Computed values

crystal & space group & system & functional & result \\
\hline
C$_6$HBr$_2$N$_3$O$_6$ & C2, #5 & at 1.5 GPa & DD-RSH-CAM & calculated smallest direct gap 4.742 eV \\
Rb$_2$Li$_2$ZrTe$_4$ & C222, #21 & - & DFT-HSE06 & calculated smallest direct gap 2.389 eV; hole mass (harmonic mean over directions) 0.677 m_e \\